Simulation summary

| Compound | Symmetry | System | Functional | Remark | CBM effective mass [m₀] |
|---|---|---|---|---|---|
| Cd3ZnTe2Se2 | Cmm2, #35 | - | revPBE+D3 | - | 0.08 |
| 2H-WSe2 | - | - | rev-vdW-DF2 | - | 0.48 |
| Ga2AlN3 | P63mc, #186 | [0001], [11-20] shear strain component = +1.12% | PBE+D4 | - | 0.22 |
| Pb2TiSnO6 | P4/mmm, #123 | - | PBEsol+U | doubtful | 0.43 |
| Mg3CdZn2Se6 | P3m1 | - | DFT (PBEsol) | - | 0.12 |
| Hf2ZrSiO8 | I-4m2 | +1.5% biaxial strain in the (001) plane | DFT (PBEsol) | - | 0.59 |
| Cd2Zn2S3Se | R3m, #160 | uniaxially strained by +3% along [0001] | DFT (PBEsol) | doubtful: the gap is so narrow that the bands may be inverted | 0.08 |
| Cd3MnSe4 | Pmm2, #25 | - | DFT (PBEsol) | - | 0.10 |
| GeSi2N4 | Pm | - | DFT (PBE) | - | 0.40 |
| InGa2P3 | Cm, #8 | uniaxially strained by +2.25% along [100] | DFT (PBE) | - | 0.11 |
| BaSc2B2O7 | R32, #155 | - | DFT (PBE) | - | 0.64 |
| MgZn3S2Se2 | P3m1, #156 | uniaxially strained by +3% along [1-100] | DFT (PBEsol) | - | 0.15 |
| Sr3ScNbO7 | I4mm, #107 | - | PBE+rVV10L | - | 0.43 |
| Mg5ZnO6 | P-6m2 | - | optB88-vdW | - | 0.34 |
| Rb4Ca3CdCl12 | Im-3m | -0.75% uniaxial strain along [001] | DFT-LDA | - | 0.45 |
| Al3B4N7 | Cm | at 6 GPa | GLLB-SC | - | 0.61 |
| YAl3N4 | Pm-3m, #221 | - | DFT (PBEsol) | - | 0.33 |
| SnGeSi2O8 | C2, #5 | [100] axis strained by +1.6%, remaining dimensions unchanged | r2SCAN meta-GGA | - | 0.60 |
| YIn3N4 | C2/m | - | DFT (PBEsol) | - | 0.11 |
| Al3B5N8 | Pmm2, #25 | - | rev-vdW-DF2 | - | 0.66 |
| KLaZr2O6 | P4/mmm, #123 | - | DFT (PBE) | - | 0.61 |
| MgCdSnGeO6 | R3, #146 | - | GLLB-SC | - | 0.29 |
| CPH6F | - | 2D sheet | TPSS | - | 0.92 |
| Y2PF3 | Cmmm, #65 | - | GLLB-SC | - | 1.05 |
| Cs2Pb2ClBr5 | Fmm2, #42 | -2.4% biaxial strain in (010), no Poisson relaxation | DFT (PBEsol) | - | 0.22 |
| In2SiO5 | Pnma, #62 | - | PBE+D4 | - | 0.30 |
| BaSrZr2O6 | Pmm2, #25 | - | DFT (PBEsol) | - | 0.57 |
| InSbCl3I3 | P3, #143 | - | r2SCAN+D3(BJ) | - | 0.73 |
| Sr2TiSnO6 | P4/mmm, #123 | [001], [100] shear strain component = +2.25% | DFT (PBEsol) | doubtful | 1.78 |
| ThPtSn | F-43m, #216 | - | DFT (PBEsol) | - | 0.31 |
| GaB5N6 | P-62m, #189 | biaxial ε∥ = -0.8%, (11-20) plane | rev-vdW-DF2 | doubtful | 1.00 |
| GeO | Pnma, #62 | - | optB88-vdW | doubtful | 0.42 |